Simulation summary

Crystal; Space group; Theory; Result
Ca2Co2GaC; Immm; r2SCAN meta-GGA; "Co 3d electron count per atom (filled states) 7.9; mean energy of the filled cobalt 3d states measured from the Fermi level -1.93 eV; Ga 4s electron count per atom (filled states) 1.5; mean energy of the filled gallium 4s states measured from the Fermi level -6.61 eV; Ga 4p electron count per atom (filled states) 2.8; mean energy of the filled gallium 4p states measured from the Fermi level -2.28 eV"
LiAlSeS; Cc; r2SCAN meta-GGA; "Al 3p electron count per atom (filled states) 1.6; Se 4p electron count per atom (filled states) 4.9; centre of gravity of the occupied Se 4p states with respect to the top of the valence band -1.41 eV; S 3p electron count per atom (filled states) 4.9; centre of gravity of the occupied S 3p states with respect to the top of the valence band -1.98 eV"
Sn₆P₂TeSe₃; C2/m, #12; r2SCAN+rVV10; "Sn 5s electron count per atom (filled states) 1.8; mean energy of the filled tin 5s states measured from the Fermi level -6.18 eV; Sn 5p electron count per atom (filled states) 1.9; P 3p electron count per atom (filled states) 3.7; mean energy of the filled phosphorus 3p states measured from the Fermi level -3.23 eV; Te 5s electron count per atom (filled states) 1.7"
Y₈Zn₂Ga; C2/m, #12; r2SCAN meta-GGA; "Y 4d electron count per atom (filled states) 2.2; mean energy of the filled yttrium 4d states measured from the Fermi level -1.31 eV; Zn 3d electron count per atom (filled states) 9.9; mean energy of the filled zinc 3d states measured from the Fermi level -7.33 eV; Ga 4s electron count per atom (filled states) 1.2; mean energy of the filled gallium 4s states measured from the Fermi level -6.41 eV"
CaLaIn; P3m1; r2SCAN meta-GGA; "In 5p electron count per atom (filled states) 2.8; mean energy of the filled indium 5p states measured from the Fermi level -1.09 eV"
Hf₂CuGa; Amm2, #38; r2SCAN meta-GGA; "Hf 5d electron count per atom (filled states) 3.0; mean energy of the filled hafnium 5d states measured from the Fermi level -1.87 eV; Cu 3d electron count per atom (filled states) 9.6; mean energy of the filled copper 3d states measured from the Fermi level -3.58 eV; Ga 4s electron count per atom (filled states) 1.1; mean energy of the filled gallium 4s states measured from the Fermi level -6.97 eV"
InGa5As4; R3m; r2SCAN+rVV10; "Ga 4p electron count per atom (filled states) 1.9; As 4s electron count per atom (filled states) 1.4; mean energy of the filled arsenic 4s states measured from the Fermi level -11.20 eV; As 4p electron count per atom (filled states) 3.6; mean energy of the filled arsenic 4p states measured from the Fermi level -3.29 eV"
Ni₂ZnGa; P4/mmm, #123; r2SCAN meta-GGA; "Ni 3d electron count per atom (filled states) 9.0; mean energy of the filled nickel 3d states measured from the Fermi level -2.01 eV; Zn 3d electron count per atom (filled states) 10; mean energy of the filled zinc 3d states measured from the Fermi level -7.59 eV; Ga 4s electron count per atom (filled states) 1.3; mean energy of the filled gallium 4s states measured from the Fermi level -7.73 eV"
Mo₂Cr₃C₂; C2/m, #12; r2SCAN meta-GGA; "Mo 4d electron count per atom (filled states) 5.1; mean energy of the filled molybdenum 4d states measured from the Fermi level -3.13 eV; Cr 3d electron count per atom (filled states) 5.1; mean energy of the filled chromium 3d states measured from the Fermi level -2.71 eV; C 2p electron count per atom (filled states) 3.3; mean energy of the filled carbon 2p states measured from the Fermi level -5.28 eV"
C13H22O; P-1; r2SCAN+rVV10; "C 2p electron count per atom (filled states) 2.9; centre of gravity of the occupied C 2p states with respect to the top of the valence band -4.42 eV; H 1s electron count per atom (filled states) 0.7; centre of gravity of the occupied H 1s states with respect to the top of the valence band -4.40 eV; O 2p electron count per atom (filled states) 4.7; centre of gravity of the occupied O 2p states with respect to the top of the valence band -3.01 eV"
C16H14CuIN2S3; P-1; r2SCAN+rVV10; "N 2p electron count per atom (filled states) 3.3; centre of gravity of the occupied N 2p states with respect to the top of the valence band -5.61 eV; H 1s electron count per atom (filled states) 0.6; centre of gravity of the occupied H 1s states with respect to the top of the valence band -7.11 eV; Cu 3d electron count per atom (filled states) 9.8; centre of gravity of the occupied Cu 3d states with respect to the top of the valence band -0.88 eV"
Cm5Tc2O12; C2/m; r2SCAN meta-GGA; "per-atom curium 6d orbital population (occupied states) 1.2; occupied Cm 6d band center relative to the VBM -3.73 eV; per-atom curium 5f orbital population (occupied states) 7.1; occupied Cm 5f band center relative to the VBM -1.33 eV; Tc 4d electron count per atom (filled states) 4.8; centre of gravity of the occupied Tc 4d states with respect to the top of the valence band -4.10 eV"